Simulation summary

r²SCAN+rVV10 run on hexagonal silicon nitride (101̄0) with a hexagonal thallium (0001) overlayer, lattice match 2 finished: shortest film–substrate distance = 2.39 Å, potential step due to the interface dipole = -2.16 eV
r²SCAN+rVV10 run on cubic indium phosphide (110) with a cubic hafnium oxide (110) overlayer finished: work of separation = 0.883 J/m², shortest film–substrate distance = 2.03 Å, potential step due to the interface dipole = -1.86 eV
r²SCAN with HSE06 band edges run on palladium/gallium antimonide (110) Schottky contact (remark: this method failed a lab check: a barrier's change between two contacts on one III–V crystal; this method failed a lab check: a barrier's change between two nitrides or other such compounds on Si or Ge) finished: electron barrier height = 0.388 eV, hole barrier height = 0.150 eV [observed: Pd on GaSb: Schottky barrier for electrons 0.6 eV (300 K, n-type; average where reported values spread)]
r²SCAN+rVV10 run on cubic ruthenium ditelluride (100) with a cubic gold (100) overlayer finished: shortest film–substrate distance = 2.65 Å, potential step due to the interface dipole = 0.582 eV
r²SCAN+rVV10 run on Fm-3m Pt(100) on C2/c Li3TaO4(001) finished: shortest film–substrate distance = 2.15 Å, potential step due to the interface dipole = 1.57 eV
r²SCAN+rVV10 run on B2 HfCo (Pm-3m), partner: MgO(001), face: (0 0 1) finished: adhesion energy per unit area on MgO(001) at the r²SCAN+rVV10 level = 2.35 J/m²
r²SCAN+rVV10 run on cadmium (0001)/tetragonal zirconia-type zirconia (101) (remark: this method failed a lab check: a work of adhesion's change between two substrates) finished: work of separation = 0.530 J/m², W_ad (capped at 2γ_metal) = 0.527 J/m², wetting angle = 81.6 deg
r²SCAN+rVV10 run on F-43m GaP(110) on P-4m2 InGaP2(112) [zincblende (110)] finished: work of separation = 1.93 J/m², shortest film–substrate distance = 2.36 Å, potential step due to the interface dipole = 0.108 eV
r²SCAN+rVV10 run on Pmc21 ScAlN2(010) [wurtzite (10-10)] on Fd-3m Ge(111), fit 3 finished: work of separation = 1.65 J/m², shortest film–substrate distance = 1.98 Å, potential step due to the interface dipole = -2.65 eV
r²SCAN+rVV10 with HSE06 band edges run on cubic ScNiSb (110) on cubic zinc telluride (110) finished: VBO (ScNiSb relative to ZnTe) = 1.34 eV, CBO (ScNiSb relative to ZnTe) = -0.334 eV
r²SCAN+rVV10 run on monoclinic lanthanum oxyorthosilicate (010) with a monoclinic molybdenum dioxide (010) overlayer finished: shortest film–substrate distance = 1.91 Å, potential step due to the interface dipole = 2.13 eV
r²SCAN with HSE06 band edges run on Ti₃Tc gate electrode on hafnium oxide (remark: a learned potential made the glass; doubtful) finished: hole barrier height = 4.25 eV
r²SCAN+rVV10 with HSE06 band edges run on BN on ZrS3 finished: CBO (BN relative to ZrS₃) = 3.58 eV
r2SCAN meta-GGA run on Sn₂CdBeP₄ (#82) finished: volumetric mass density = 4.44 g cm⁻³, energy above the convex hull of competing phases = 28 meV atom⁻¹, cohesive energy E_c = 3.33 eV per atom
r²SCAN+rVV10 with HSE06 band edges run on I4/mmm Ba2ZrO4(001) on Fd-3m Ge(100), fit 4 finished: VBO (Ba₂ZrO₄ relative to Ge) = -2.35 eV, CBO (Ba₂ZrO₄ relative to Ge) = 1.59 eV
r²SCAN+rVV10 run on cubic cadmium selenide (110) with a cubic copper (111) overlayer, lattice match 2 (remark: this method failed a lab check: work of separation) finished: work of separation = 1.16 J/m²
r²SCAN+rVV10 run on tetragonal InGaP₂ (100) [zincblende (110)] with a cubic strontium zirconate (100) overlayer, lattice match 3 finished: work of separation = 0.969 J/m², shortest film–substrate distance = 2.22 Å, potential step due to the interface dipole = -1.85 eV
r2SCAN meta-GGA run on iridium gate electrode on hafnium silicate (remark: a learned potential made the glass) finished: work function Φ of the detached electrode = 5.17 eV, work of separation W_sep without relaxation = 0.923 J/m²
HSE06 with r²SCAN's spin-orbit shift run on Mo0.75W0.25S2 on HfS2 finished: calculated band gap E_g of HfS₂ = 2.01 eV, calculated band gap E_g of Mo₀.₇₅W₀.₂₅S₂ = 2.06 eV
r²SCAN+rVV10 run on trigonal BaMg₂P₂ (0001) with a tetragonal thallium indium ditelluride (100) overlayer finished: work of separation = 0.373 J/m², shortest film–substrate distance = 2.89 Å, potential step due to the interface dipole = 0.384 eV
r2SCAN meta-GGA run on nickel containing dissolved scandium at 600 kelvin finished: free energy of solute segregation to grain boundaries = -0.919 eV, most negative segregation energy = -1.04 eV, solute misfit volume = 7.51 Å³
r²SCAN+rVV10 with HSE06 band edges run on trigonal zirconium diselenide (0001) on cubic boron phosphide (111)B finished: VBO (ZrSe₂ relative to BP) = -0.0290 eV, CBO (ZrSe₂ relative to BP) = -1.13 eV
r²SCAN+rVV10 run on hexagonal Sr₃GaN₃ (0001) with a cubic nickel disilicide (111) overlayer finished: shortest film–substrate distance = 1.83 Å, potential step due to the interface dipole = 2.56 eV
r²SCAN+rVV10 with HSE06 band edges run on Fm-3m ScS(100) on F-43m GaSb(110) (remark: this method failed a lab check: a barrier's change between two metals on one substrate) finished: electron barrier height = 0.821 eV, hole barrier height = -0.207 eV
r²SCAN+rVV10 run on rhombohedral bismuth triiodide (0001) with a cubic gallium phosphide (111)A overlayer, lattice match 2 finished: work of separation = 0.525 J/m², shortest film–substrate distance = 2.53 Å, potential step due to the interface dipole = -0.433 eV
r²SCAN+rVV10 run on cubic potassium oxide (110) with a tungsten (110) [Im3̄m] overlayer, lattice match 2 (remark: this method failed a lab check: work of separation) finished: work of separation = 1.53 J/m²
r2SCAN meta-GGA run on (102)-oriented CuBiOTe surface (#129) finished: specific surface energy = 0.33 J/m²
r²SCAN+rVV10 with HSE06 band edges run on R3m GeTe(11-20) on P3221 SiO2(10-11), fit 2 finished: VBO (GeTe relative to SiO₂) = 4.29 eV, CBO (GeTe relative to SiO₂) = -2.87 eV
r²SCAN+rVV10 run on cubic zinc selenide (110) with a hexagonal magnesium (0001) overlayer (remark: this method failed a lab check: work of separation) finished: work of separation = 0.747 J/m²
HSE06 with r²SCAN's spin-orbit shift run on bilayer with PtSeTe on top of MoSTe finished: calculated band gap E_g of MoSTe = 1.49 eV, calculated band gap E_g of PtSeTe = 1.13 eV
r2SCAN meta-GGA run on Al₂Y₄O (#139) finished: bulk modulus K = 71 GPa
r²SCAN+rVV10 with HSE06 band edges run on orthorhombic SrCaGe (100) on rhombohedral NaHoS₂ (0001) (remark: 4f levels left out) finished: VBO (SrCaGe relative to NaHoS₂) = 2.69 eV, CBO (SrCaGe relative to NaHoS₂) = 0.437 eV